We ran r2SCAN+rVV10 on the (2$\bar{1}$$\bar{1}$3) surface of Pt$_4$Ge$_3$Sb$_2$Te$_3$ [R3, No. 146] (remark: may be polar) and found that its surface energy γ is 1.25 J m⁻².
When the (11$\bar{2}$2) surface of PbCu$_3$Ti$_2$O$_7$ [P6$_3$/mcm, No. 193] is calculated with r2SCAN (remark: perhaps lowered by a distortion), the surface energy γ is 0.28 J m⁻².
When the (101) surface of ScSbTe [P4/nmm] is calculated with r2SCAN, the surface energy γ is 0.39 J m⁻².
We ran r2SCAN on the (110) surface of Be$_5$O$_5$H [Cm, No. 8] and found that its surface energy γ is 0.67 J m⁻².
When the (102) surface of YTa3O9 [P21/m] is calculated with r2SCAN, the surface energy γ is 1.07 J m⁻².
We ran r2SCAN on the (101) surface of Cu2SbTeSe2 [Imm2] and found that its surface energy γ is 0.13 J m⁻².
When the (10$\bar{1}$1) surface of ZnSnN$_2$ [P3m1, No. 156] is calculated with r2SCAN (remark: may be polar), the surface energy γ is 1.35 J m⁻².
We ran r2SCAN+rVV10 on the (312) surface of Mo$_3$Sb$_5$Te$_2$ [I4/mmm, No. 139] (remark: may be polar) and found that its surface energy γ is 1.35 J m⁻².
We ran r2SCAN+rVV10 on the (101) surface of Sn5PoTe4 [I4/m] and found that its surface energy γ is 0.40 J m⁻².
When the (001) surface of Ca2(O2)Cl2 [C2/m] is calculated with r2SCAN+rVV10, the surface energy γ is 0.10 J m⁻².
We ran r2SCAN+rVV10 on the (100) surface of Rb$_4$O [I4/mmm, No. 139] and found that its surface energy γ is 0.13 J m⁻².
When the (20-21) surface of BaAg4Al [P-6m2] is calculated with r2SCAN, the surface energy γ is 0.76 J m⁻².
We ran r2SCAN+rVV10 on the (10-10) surface of MoTc [P-3m1] and found that its surface energy γ is 3.29 J m⁻².
We ran PBEsol on the (104) surface of CaRh2Si2 [I4/mmm] and found that its surface energy γ is 1.56 J m⁻².
We ran r2SCAN+rVV10 on the (10$\bar{1}$1) surface of WSeS [P$\bar{6}$m2, No. 187] (remark: may be polar) and found that its surface energy γ is 1.46 J m⁻².
When the (102) surface of KLiMgSbP [P4/nmm, No. 129] is calculated with r2SCAN+rVV10, the surface energy γ is 0.62 J m⁻².
When the (101) surface of CrFeB$_4$ [Pmmn, No. 59] is calculated with r2SCAN, the surface energy γ is 2.60 J m⁻².
We ran r2SCAN on the (001) surface of CsNiCuP$_2$ [P4/nmm, No. 129] (without spin polarization) and found that its surface energy γ is 0.35 J m⁻².
We ran PBEsol on the (221) surface of W$_2$ReTc [Fm$\bar{3}$m, No. 225] and found that its surface energy γ is 3.34 J m⁻².
When the (111) surface of TiRuRhAl [F$\bar{4}$3m, No. 216] is calculated with r2SCAN, the surface energy γ is 3.18 J m⁻².
When the (100) surface of MgBeSiO$_4$ [Pnma, No. 62] is calculated with r2SCAN, the surface energy γ is 0.12 J m⁻².
We ran r2SCAN on the (0001) surface of LiMgB$_3$C$_3$ [P6$_3$22, No. 182] (remark: may be polar) and found that its surface energy γ is 1.80 J m⁻².
When the (201) surface of InHfTaO6 [P42nm] is calculated with r2SCAN, the surface energy γ is 1.50 J m⁻².
When the (11$\bar{3}$) surface of K$_2$HgZn$_2$SiTe$_6$ [C2/c, No. 15] is calculated with r2SCAN (remark: perhaps lowered by a distortion), the surface energy γ is 0.26 J m⁻².
When the (102) surface of BeSiAs$_2$ [P$\bar{4}$2c, No. 112] is calculated with r2SCAN, the surface energy γ is 1.21 J m⁻².
We ran r2SCAN on the (130) surface of RbBa$_3$O$_2$ [Cmcm, No. 63] and found that its surface energy γ is 0.12 J m⁻².
We ran r2SCAN+rVV10 on the (201) surface of Zr$_6$PbTe [Pm$\bar{3}$, No. 200] and found that its surface energy γ is 1.58 J m⁻².
We ran r2SCAN on the (210) surface of ZnHfN$_2$ [Pna2$_1$, No. 33] (remark: may be polar) and found that its surface energy γ is 1.87 J m⁻².
We ran r2SCAN on the (10$\bar{1}$1) surface of Ir$_4$Ge$_3$Sb$_6$Te$_3$ [R$\bar{3}$, No. 148] and found that its surface energy γ is 0.90 J m⁻².
We ran PBEsol on the (201) surface of Nb$_6$AlSb [Pm$\bar{3}$, No. 200] and found that its surface energy γ is 2.20 J m⁻².
When the (001) surface of Sr$_4$PtSb$_2$ [I$\bar{4}$2d, No. 122] is calculated with r2SCAN (remark: may be polar), the surface energy γ is 0.61 J m⁻².
We ran r2SCAN on the (10$\bar{1}$1) surface of Tl$_4$(TeO$_3$)$_3$ [P3$_1$, No. 144] and found that its surface energy γ is 0.20 J m⁻².